Calculated properties

| formula | space group | system | functional | strain-induced change in total energy [meV/atom] | avg. in-plane stress (+ = tension) [GPa] |
|---|---|---|---|---|---|
| SrZnO2 | R-3m | +1.2% biaxial strain in the (0001) plane | SevenNet-0 (machine-learned potential) | 1.329 | 0.888 |